1. hexagonal boron nitride, nearest-neighbor Vac_N–Si_B pair, at the measured lattice, charge -1, spin 1/2, about C2 symmetry, nucleus: B with 3 N at 1.43 to 1.47 Å, 3.02 Å from the atom with the most spin, mean of 2 alike: hybrid DFT (HSE06) (remark: in a test radical the isotropic part was over 25% off the all-electron value) isotropic ¹¹B hyperfine coupling a 2.71 MHz, axial ¹¹B hyperfine coupling b (A∥ = a + 2b) 0.59 MHz
2. amorphous SiO2 surface model (OH coverage = 4.1 nm⁻²), band of the rock of CH2 bonded to C and N (mixed with the rock of CH3 bonded to C; one mode per cell) at the reacting site after the step O-H* + (O)2Hf(NEtMe)2* → (O)3Hf(NEtMe)* + HNEtMe (earlier: Hf(NEtMe)4 binds at O-H and loses NEtMe as HNEtMe, then the grafted group loses NEtMe as HNEtMe to another O-H), 1.5 nm² supercell: rev-vdW-DF2 (remark: not checked against measurements; one small patch, and a learned potential made the glass; the product may have lower forms) infrared intensity (per cell, field normal to the surface) 4.4 km/mol
3. an extra Ni atom in amorphous silicon oxycarbide with 9% C and no H, charge +1, mean over cells: HSE06 on r2SCAN geometries (remark: not checked against measurements; the glass is a bond-switching model) barrier to migrate 10 Å from its lowest site 1.20 eV
4. pristine ruthenium (0001) substrate, C atom (bonded to 3 H and N; one of 4 alike) of intact adsorbed Zr(NEtMe)4, surface concentration Γ = 0.63 nm⁻²: PBEsol ΔSCF on r2SCAN+rVV10 geometries (remark: its lab check passed, but had no case like this) core-level C 1s binding energy (from the Fermi level, calibrated to one measured line) 285.26 eV
5. β-ZrF4(100), ligand transfer F* + HBr → Br* + HF, which hands Br to a top Zr atom (originally bonded to 6 F), 1.54 nm² cell: HSE06-D3(BJ)//r2SCAN+rVV10 (remark: r2SCAN+rVV10 missed its lab check on barriers; a barrierless path may exist) activation barrier (from the adsorbed state) 0.61 eV, transition-state energy (relative to the separated reactants) 0.04 eV, reverse barrier (from the adsorbed products) 0.28 eV
6. pristine (111) facet of Ni, ordered monolayer of the alkyne C12H5F17 (R-C≡CH → RCC* + ½ H2, R = 1H,1H,2H,2H-perfluorodecyl), coverage 2.4 molecules nm⁻², 1 per surface cell: optB88-vdW on rev-vdW-DF2 geometries (remark: this kind of calculation missed its lab check; such changes were mostly too negative; noisy by about 0.05 eV) change in work function on coating -0.79 eV
7. wurtzite beryllia, Vac_O, net magnetization 0 μB (q = 0), 1 μB (q = -1): DD-r2SCAN (remark: one charge is never the lowest (negative U); such values missed their lab check) emission width at 0 K (hole capture at charge -1) 0.93 eV
8. gaseous Cr(C10H9)2 (C10H9 has SMILES Cc1ccc2cccc[c-]12), from the crystal with space group P21/c, 4 formula units per primitive cell: r2SCAN on an unrelaxed geometry taken from a crystal energy of the S = 2 state relative to the S = 1 state 20 kJ/mol, energy of the S = 0 state relative to the S = 1 state 106 kJ/mol
9. amorphous In-Zn mixed oxide with a molar In-to-Zn ratio of 1:2, Zn atom (bonded to 4 O; 3.84 Å from the defect) at an O vacancy holding one H (charge +1; as H on metal; the missing O was bonded to 2 In and 1 Zn; nearest metals Zn at 1.8 Å, In at 2.0 Å, In at 2.3 Å, In at 3.2 Å and Zn at 3.5 Å): LAK on r2SCAN geometries (remark: such values missed their lab check; a learned potential made the glass) quadrupole coupling C_Q of ⁶⁷Zn 19.4 MHz
10. nickel disilicide, type A step (close-packed edge, {100}-type riser) between (111) terraces, fluorite structure, unreconstructed, single-layer step: LDA on rescaled PBEsol geometries (remark: the same calculation in r2SCAN+rVV10 missed its lab check; not converged with the slab's thickness or the k-mesh) ratio of step energies (this one's per length to that of the B step (close-packed, with a triangular microfacet)) 1.95
11. hexagonal lanthana [P-3m1], Ni_La, charge 0, spin 3/2, about C3v symmetry, nucleus: Ni with 4 O at 1.86 to 1.94 Å, part of the defect and with the most spin: DD-PBE0 on HSE06 geometries (remark: not checked against measurements) quadrupole coupling eQVzz/h of ⁶¹Ni -38.9 MHz
12. aqueous cleavage of the Si-O bond of Si(OH)3-OB(OH)3⁻ (a cluster model of borosilicate glass) by OH⁻ with N(CH3)4⁺, 3 additional explicit water molecules, 1 M preassociated etchant, associative pathway: ωB97M-V/C-PCM//B3LYP-D4 (remark: this method missed its lab check; the change with temperature is unreliable) log10 of the Eyring rate per bond in s⁻¹ (80 °C, 1 mol/L of preassociated etchant) 4.0